DFT results

According to MS2, the (10-10) facet of HfN in P6<sub>3</sub>/mmc, No. 194 (5.5 Å film) (remark: doubtful: it includes the strain energy of another functional's geometry) has a surface energy per unit area of 2.25 J/m2.
At the GGA-PBE level, ZnPtCa<sub>2</sub> in Amm2, No. 38 shows an electronic DOS in a window of about ±0.2 eV centered on the Fermi energy of 0.566 states/eV per atom and a ⟨v<sub>F</sub>⟩ of 4.859 10⁵ m/s.
According to LDA, a neutral V<sub>Ga</sub> center in GaInS<sub>2</sub> in P-6m2, No. 187 (32-atom cell) has a calculated maximum bandgap in the neighbourhood of the Fermi energy of 0.372 eV and a calculated HOMO-LUMO gap of 0.000 eV.
At the GGA-PBE level, Ga3PAsSb in Cm shows a compression modulus of 58 GPa.
At the GGA-PBEsol level, a neutral V<sub>Fe</sub> center in FeNbSb in F-43m, No. 216 (24-atom cell, from the pure elements) shows a defect formation energy of 2.95 eV.
At the rVV10 level, a two-dimensional crystal of GeTiO<sub>3</sub> in R-3, No. 148 (1 layer) shows a cleavage energy E<sub>cl</sub> of 0.30 J/m2.
At the GGA-PBE level, Hg<sub>3</sub>CdSeTe<sub>3</sub> in Cm, No. 8 shows an atomic volume of 35.1 Å³ per atom.
At the PET-OMAD-S (machine-learned potential) level, TaTiC<sub>2</sub> in P2/m, No. 10 shows an atomic volume of 10.4 Å³ per atom.
According to r²SCAN, Co<sub>3</sub>Ti<sub>3</sub>SiGe<sub>2</sub> in P-6, No. 174 has an electronic DOS in a window of about ±0.4 eV centered on the Fermi energy of 0.616 states/eV per atom, a spin polarization near the Fermi level of 3.68 % and a maximum local spin moment of 0.641 μB.
According to GGA-PBEsol, the (10-10) facet of zincite (ZnO) (8.4 Å film) has a surface energy per unit area of 0.99 J/m2.
At the GGA-PBEsol level, the (0 1 0) facet of columbite TiO<sub>2</sub> (5.5 Å film) shows an average distance from each atom to its closest neighbor of 1.828 Å, a separation of the film's two opposite outermost atomic planes of 4.316 Å and a minimum nearest-neighbour distance of 1.802 Å.
At the rev-vdW-DF2 level, a neutral V<sub>In</sub> center (site 2 of 3) in GaIn<sub>3</sub>Se<sub>4</sub> in P3m1, No. 156 (32-atom cell, from the pure elements) (remark: doubtful) shows a defect formation energy of 2.17 eV.
At the PET-OMat-S (machine-learned potential) level, NiPdSi<sub>2</sub> in Pmc2<sub>1</sub>, No. 26 shows a formation energy of -0.49 eV atom⁻¹.
At the GGA-PBE level, Hf substituting for Bi in Bi2O2Se in I4/mmm (1 in 10) shows a calculated maximum bandgap in the neighbourhood of the Fermi energy of 0.678 eV and a calculated HOMO-LUMO gap of 0.000 eV.
According to PET-OMAD-S (machine-learned potential), NiAs-type TiS has a formation energy of -1.60 eV atom⁻¹. Measurements on it find a formation enthalpy of -65 kcal/mol (298 K).
According to PET-OMat-S (machine-learned potential), Pb4TeSSe2 in I4/mmm has an atomic volume of 30.7 Å³ per atom.